DFT results

[transition-state theory on r2SCAN+rVV10 with PBEsol's prefactor] adsorbed Sb monomer at a type-B step (triangular microfacet) on Ru(0001) (remark: this method missed its lab check on barriers; the slab's magnetism may be an artefact): Γ_hop per path for step descent at 25 °C = 9.2 s⁻¹, Γ_hop per path for step descent at 100 °C = 1700 s⁻¹, Γ_hop per path for step descent at 250 °C = 630000 s⁻¹, Γ_hop per path for step descent at 400 °C = 1.7e+07 s⁻¹
[transition-state theory on PBEsol] a single Zr adatom at a close-packed step of Rh(100) (remark: the same calculation in r2SCAN+rVV10 missed its lab check on barriers): Γ_hop per path for step descent at 25 °C = 1.9e-14 s⁻¹, Γ_hop per path for step descent at 100 °C = 3.2e-09 s⁻¹, Γ_hop per path for step descent at 250 °C = 0.0029 s⁻¹, Γ_hop per path for step descent at 400 °C = 5.9 s⁻¹